First-principles data

According to HSE06 ΔSCF on r2SCAN geometries, an O atom (neighbours In at 2.15 Å (which has 6 O), In at 2.18 Å (5 O), In at 2.21 Å (5 O), In at 2.26 Å (5 O), Zn at 2.47 Å (4 O); 2.55 Å from the defect) at interstitial H (charge -1; as H on metal; nearest metals Zn at 1.7 Å, In at 1.9 Å, Zn at 2.9 Å, In at 2.9 Å and In at 3.4 Å) in low-density a-InGaZnO4 (ρ = 5.53 g/cm³) (remark: not checked against measurements; a learned potential made the glass; usually not the lowest form at this charge; without the cell's charged background, about 0.2 eV higher per unit of positive charge) has a XPS chemical shift ΔEb of the O 1s level relative to its mean in the defect-free film of -1.09 eV. According to LDA, rutile TiO2 with 2 Al_Ti and 1 V_O per 16-f.u. cell (lowest arrangement found, (001) film at 0% biaxial strain, space group Fmm2, the ideal rutile cell's axes a ≤ b) (remark: the same calculation in PBEsol on the r2SCAN+rVV10 structure missed its lab check) has an ε∞ along a of 6.27, an ε^∞_bb of 6.27 and an ε∞ along c of 7.71.